Calculated properties

PBEsol run on Be3Cu5S6Se2 (P3m1, No. 156) (remark: without LO-TO splitting) finished: highest optical phonon frequency at Γ = 564 1/cm
HSE06 run on SnGeS4 (I-4, No. 82), under biaxial strain of +4.5% in the (100) plane (remark: without LO-TO splitting) finished: highest optical phonon frequency at Γ = 391 1/cm
PET-OMAD-S (machine-learned potential) run on Zr4GaSnC2 (P-6m2) (remark: without LO-TO splitting) finished: highest optical phonon frequency at Γ = 576 1/cm
r2SCAN run on Ta2PtAl3 (P3m1, No. 156) (remark: without LO-TO splitting) finished: highest optical phonon frequency at Γ = 359 1/cm
r2SCAN run on Sc6CuAuIn4 (I4/mmm, No. 139), under biaxial strain of -3% in the (001) plane (remark: without LO-TO splitting) finished: highest optical phonon frequency at Γ = 257 1/cm
LDA run on ScZnNiIn (F-43m, No. 216) (remark: without LO-TO splitting) finished: highest optical phonon frequency at Γ = 247 1/cm
r2SCAN run on monoclinic copper germanium sulphide, under biaxial strain of +0.75% in the (001) plane (remark: without LO-TO splitting) finished: highest optical phonon frequency at Γ = 391 1/cm
HSE06 run on RbScGeCl6 (P312, No. 149), under biaxial strain of -1.5% in the (10-10) plane (remark: without LO-TO splitting) finished: highest optical phonon frequency at Γ = 305 1/cm
r2SCAN run on Zr2Pt2GaAs (I-42d, No. 122) (remark: without LO-TO splitting) finished: highest optical phonon frequency at Γ = 240 1/cm
PBEsol run on MgCd3S2Se2 (R3m, No. 160), using the MgPb3S2Se2 cell parameters (remark: without LO-TO splitting) finished: highest optical phonon frequency at Γ = 249 1/cm
HSE06 run on Ca2BiSb2 (Immm, No. 71), under biaxial strain of +1.2% in the (100) plane (remark: without LO-TO splitting) finished: highest optical phonon frequency at Γ = 179 1/cm
EAM (force field) run on W (Pm-3n), -0.5% uniaxial strain along [110] (remark: without LO-TO splitting) finished: highest optical phonon frequency at Γ = 193 1/cm
PBEsol run on Cu4As (I4/m, No. 87) (remark: without LO-TO splitting) finished: highest optical phonon frequency at Γ = 210 1/cm
HSE06 run on Mg5S4Te (I-4m2, No. 119), under biaxial strain of +2.25% in the (001) plane (remark: without LO-TO splitting) finished: highest optical phonon frequency at Γ = 374 1/cm
HISS+SOC run on BaSrTe2O8 (R-3, No. 148) (remark: without LO-TO splitting) finished: highest optical phonon frequency at Γ = 876 1/cm
r2SCAN run on K2AlInTe4 (I-42m) (remark: without LO-TO splitting) finished: highest optical phonon frequency at Γ = 303 1/cm